When Nb on Ga's site in β-Ga2O3 (space group C2/m) (on the Ga site with 6 O neighbours at a mean 2.00 Å, net spin 0 μB at charge +2 and 1 μB at charge +1) is calculated with r2SCAN meta-GGA (remark: the host also self-traps holes; such barriers missed their lab check, and real ones can be far lower), the classical hole capture barrier at charge +1 from the configuration coordinate diagram is 0.52 eV. When Mg on Si's site next to Mg on Si's site in 4H-SiC (space group P63mc) (on the quasi-cubic site of Si and the quasi-cubic site of Si, net spin 2 μB at charge -2 and 1 μB at charge -3) is calculated with HSE06 hybrid DFT (remark: the spin is unsure; the pair isn't bound at some charges; from an extrapolated curve; such barriers missed their lab check, and real ones can be far lower), the classical barrier for electron capture at charge state -2 (configuration-coordinate diagram) is 0.99 eV. When interstitial N in monoclinic ZrO2 (space group P21/c) (net spin 1 μB at charge +4 and 0 μB at charge +3, in a metastable form at charge +3) is calculated with r2SCAN meta-GGA (remark: one charge is never the lowest (negative U); from an extrapolated curve; such barriers missed their lab check, and real ones can be far lower), the classical barrier for electron capture at charge state +4 (configuration-coordinate diagram) is 1.12 eV and the activation barrier for capture of an electron at charge +4, Marcus model is 0.98 eV. When an O vacancy neighboring Hf on the In site in c-indium(III) oxide (on In bonded to 6 O at 2.19 Å on average, magnetization 0 μB per cell at charge +3 and 1 μB per cell at charge +2) is calculated with DD-r2SCAN (remark: the pair isn't bound at some charges; the host also self-traps holes; such barriers missed their lab check, and real ones can be far lower), the classical hole capture barrier at charge +2 from the configuration coordinate diagram is 1.00 eV.